| Crystal | Case | Theory | Remark | Result |
|---|---|---|---|---|
| β-Si3N4(10-10) with NH2 and NH coverages of 4.5 and 4.5 nm⁻² | etch step (*N)3SiF + HCl(g) → (*N)2SiClF + *NH (HCl breaking the Si-N back bond), lateral cell size: 1.32 nm² | HSE06-D3(BJ)//r2SCAN+rVV10 | - | calculated gap of the thin slab with its surface states (before the step) 4.86 eV; highest occupied level of the slab (before the step, relative to vacuum) -5.67 eV; lowest unoccupied level of the slab (before the step, relative to vacuum) -0.81 eV; calculated gap of the thin slab with its surface states (with the products adsorbed) 4.75 eV |
| Ge(100)-(2×1), with one H on each dimer atom | etch step (*Ge)2(*GeH)Ge(OH) + HF(g) → (*Ge)(*GeH)GeF(OH) + *GeH (HF breaking the Ge-Ge back bond), 1.28 nm² cell | HSE06-D3(BJ)//r2SCAN+rVV10 | its k-points omit Γ, so the gap may be too wide | calculated gap of the thin slab with its surface states (before the step) 1.75 eV; highest occupied level of the slab (before the step, relative to vacuum) -5.12 eV; lowest unoccupied level of the slab (before the step, relative to vacuum) -3.37 eV; calculated gap of the thin slab with its surface states (at the transition state) 1.68 eV; calculated gap of the thin slab with its surface states (with the products adsorbed) 1.78 eV |
| α-cristobalite SiO2(101) with a single-silanol density of 4.9 nm⁻² | reaction Y-O-H* + SiH(NMe2)3 → Y-O-SiH(NMe2)2* + HNMe2 (next cycle's ligand exchange; following O-H* + YCp3 → O-Y(C5H5)2* + CpH and then O-Y(C5H5)2* + H2O → O-Y(C5H5)(OH)* + CpH and then O-Y(C5H5)(OH)* + H2O → O-Y(OH)2* + CpH; the grafted Y is bonded to three O and one OH of the surface), computational cell spanning 1.63 nm^2 | r2SCAN+rVV10 | a surface group had already gained or lost an atom, unlike in the equation; the reference surface relaxed to a lower form; the starting fragment isn't quite the equation's | calculated gap of the thin slab with its surface states (before the step) 5.22 eV; calculated gap of the thin slab with its surface states (at the transition state) 3.10 eV; calculated gap of the thin slab with its surface states (after the step, with any gaseous product gone) 3.49 eV |